DFT results

* NaAgGa2S4 (space group C2/m), at 1 GPa: PBEsol lattice constant a 14.25 Å, lattice constant b 3.538 Å, lattice constant c 6.101 Å, density 4.705 g/cm³, mean distance to the nearest neighbour 2.518 Å